Computed values

Sn$_{6}$SiC (space group No. 156), +1.5% (0001) biaxial strain, out-of-plane dimension fixed by DFT-PBEsol -> lowest zone-centre optic mode frequency (negative when imaginary) 25.45 cm-1
ordered MgSe$_{0.5}$Te$_{0.5}$ (space group No. 123) by DFT-PBEsol -> lowest zone-centre optic mode frequency (negative when imaginary) 38.54 cm-1
Hf-Rh-Cu compound Hf$_{3}$Rh$_{2}$Cu (space group No. 123) by DFT-HSE06 -> lowest zone-centre optic mode frequency (negative when imaginary) 49.26 cm-1
LaNiBi (space group F-43m), +3.6% shear strain between [001] and [110] by DFT-HSE06 -> lowest zone-centre optic mode frequency (negative when imaginary) 104.7 cm-1
KRbTl$_{2}$O$_{2}$ (potassium rubidium thallium oxide) (space group No. 8), under biaxial strain of -0.8% in the (010) plane by DFT-PBEsol -> lowest zone-centre optic mode frequency (negative when imaginary) 50.43 cm-1, mean high-frequency relative permittivity 5.147, orientationally averaged refractive index in the long-wavelength limit 2.269
Ni-Sn compound NiSn (space group No. 194) by DFT-HSE06 -> lowest zone-centre optic mode frequency (negative when imaginary) 134.3 cm-1
Na$_{2}$PtSe$_{2}$ (sodium platinum selenide) (space group No. 36) by PET-MAD-S 1.6 (machine-learned potential) -> lowest zone-centre optic mode frequency (negative when imaginary) 20.66 cm-1
Be$_{3}$ZnSe$_{4}$ (beryllium zinc selenide) (space group No. 215), pressurized to 10 GPa by DFT-PBEsol -> lowest zone-centre optic mode frequency (negative when imaginary) 92.61 cm-1
Mn-Co compound MnCo (space group No. 221), +3.6% (110) biaxial strain, out-of-plane dimension fixed by DFT-HSE06 (remark: doubtful) -> lowest zone-centre optic mode frequency (negative when imaginary) 205.5 cm-1
PtCuAl2 (space group P-6m2) by DFT-r2SCAN -> lowest zone-centre optic mode frequency (negative when imaginary) 83.08 cm-1, phonon-limited basal-plane resistivity at 300 K 20.44 uOhm cm, e-ph resistivity at 300 K (I ∥ c) 8.456 uOhm cm, electron-phonon mass enhancement parameter λ 0.494, electron mean free path at 300 K 9.471 nm
Zr-Pd compound ZrPd$_{5}$ (space group No. 65) by DFT-HSE06 -> lowest zone-centre optic mode frequency (negative when imaginary) 115.3 cm-1
WTiMo2C4 (space group Pmm2, No. 25) by SevenNet-0 (machine-learned potential) -> lowest zone-centre optic mode frequency (negative when imaginary) 80.14 cm-1
Ca-Y-Lu-Rh compound Ca$_{3}$YLu$_{2}$Rh$_{6}$ (space group No. 65) by DFT-HSE06 -> lowest zone-centre optic mode frequency (negative when imaginary) 78.06 cm-1
Sn$_{3}$S$_{4}$Se$_{2}$ (space group No. 12) by DFT (LDA) -> lowest zone-centre optic mode frequency (negative when imaginary) 47.32 cm-1
WMoSn (space group I4/mmm), at 4.5 GPa by DFT-PBEsol -> lowest zone-centre optic mode frequency (negative when imaginary) 63.77 cm-1
In3Ga3AlP7 (space group R3m) by PET-MAD-S 1.6 (machine-learned potential) -> lowest zone-centre optic mode frequency (negative when imaginary) 35.04 cm-1, average lattice thermal conductivity at 300 K 29.77 W/m-K, κ$_{ph}$(300 K) perpendicular to the c axis 33.21 W/m-K, κ$_{ph}$ ∥ c at 300 K 22.89 W/m-K, average lattice thermal conductivity of the isotopically pure crystal at 300 K 30.29 W/m-K
rhombohedral graphite (C), shear strain of +1.12% between the [1$\bar{1}$00] and [11$\bar{2}$0] directions by r2SCAN+rVV10 -> lowest zone-centre optic mode frequency (negative when imaginary) 881.8 cm-1
Zr-Ti-Ag compound ZrTiAg (space group No. 107), -2% [100] uniaxial strain by PET-OMat-S (machine-learned potential) -> lowest zone-centre optic mode frequency (negative when imaginary) 113.2 cm-1
Ba-Ru-Rh-Sn compound Ba$_{2}$RuRhSn$_{2}$ (space group No. 115), in the Ba$_{2}$RuRhGe$_{2}$ lattice by PET-MAD-S 1.6 (machine-learned potential) -> lowest zone-centre optic mode frequency (negative when imaginary) 61.84 cm-1
ordered ZnS$_{0.6}$Te$_{0.4}$ (space group No. 5) by DFT-PBEsol -> lowest zone-centre optic mode frequency (negative when imaginary) 72.62 cm-1
MgO (magnesium oxide) (space group No. 186) by DFT-PBEsol -> lowest zone-centre optic mode frequency (negative when imaginary) 47.43 cm-1
FrKCl$_{2}$ (francium potassium chloride) (space group No. 166) by r2SCAN+D3(BJ) -> lowest zone-centre optic mode frequency (negative when imaginary) 63.59 cm-1, mean high-frequency relative permittivity 2.412, orientationally averaged refractive index in the long-wavelength limit 1.553, signed birefringence (n$_{ε}$ − n$_{ω}$) 0.008
rhombohedral MoS$_{2}$, +3% [11$\bar{2}$0] uniaxial strain by r2SCAN+D3(BJ) -> lowest zone-centre optic mode frequency (negative when imaginary) 283.7 cm-1
Mg$_{2}$Ga$_{2}$S$_{5}$ (magnesium gallium sulfide) (space group No. 164) by BEEF-vdW -> lowest zone-centre optic mode frequency (negative when imaginary) 39.93 cm-1
CaScSe$_{2}$ (calcium scandium selenide) (space group No. 123) by MACE-MPA-0 (machine-learned potential) -> lowest zone-centre optic mode frequency (negative when imaginary) 84.62 cm-1
YAsTe (space group No. 129), pressurized to 4.5 GPa by PET-OMat-S (machine-learned potential) -> lowest zone-centre optic mode frequency (negative when imaginary) 25.26 cm-1
BaCaNi (space group P21/m), -1% uniaxial strain along [100] by SevenNet-0 (machine-learned potential) (remark: doubtful: it relaxed to a cell whose proportions differ from the given one's by over 8%) -> lowest zone-centre optic mode frequency (negative when imaginary) -67.47 cm-1
Ruddlesden-Popper Sr$_{2}$MnO$_{4}$, under biaxial strain of -1.2% in the (100) plane by SevenNet-l3i5 (machine-learned potential) (remark: not the ground state) -> lowest zone-centre optic mode frequency (negative when imaginary) 114.6 cm-1
MgCd4O5 (space group I4/m), -1% biaxial strain in the (100) plane by SevenNet-0 (machine-learned potential) -> lowest zone-centre optic mode frequency (negative when imaginary) 94.58 cm-1
BaAgSeF (space group P4/nmm), +3% uniaxial strain along [100], other dimensions held by PET-OMAD-S+D3(BJ) (machine-learned potential) -> lowest zone-centre optic mode frequency (negative when imaginary) 52.91 cm-1
CaReF$_{6}$ (calcium rhenium fluoride) (space group No. 166), in the SrReF$_{6}$ lattice by DFT-PBEsol -> lowest zone-centre optic mode frequency (negative when imaginary) 78.71 cm-1
Nb3Ta (space group Fm-3m) by SOGGA -> lowest zone-centre optic mode frequency (negative when imaginary) 147.3 cm-1